{"compound": "4H-SiC", "system": "beryllium–scandium complex (Be_Si–Sc_Si), in its lowest form at each charge", "method": "HSE06", "remark": "not checked against measurements", "change in defect formation energy at -1.5% volumetric strain under hydrostatic deformation, charge state -1, Fermi level at the VBM [meV]": 73, "change in defect formation energy at +1.5% volumetric strain under hydrostatic deformation, charge state -1, Fermi level at the VBM [meV]": -81, "change in defect formation energy at -2% biaxial strain in the (001) plane for charge state -1, with the Fermi level at the VBM [meV]": -81, "strain-induced shift in formation energy for the lowest-energy defect orientation, uniaxial stress along [100], -1% strain, q = -1, EF = E_VBM [meV]": -245, "strain-induced shift in formation energy for the lowest-energy defect orientation, uniaxial stress along [100], +1% strain, q = -1, EF = E_VBM [meV]": -197}